Task: estimate the MACE-MPA-0 (machine-learned potential) result for NbSn2Te3SSe2 (space group No. 8) (remark: doubtful: it includes the strain energy of another functional's geometry).
Answer: energy of mixing ΔE_mix (reference states: NbSn2S4Se2 and NbSn2Te4Se2, both in space group C2/m) -21.61 meV/atom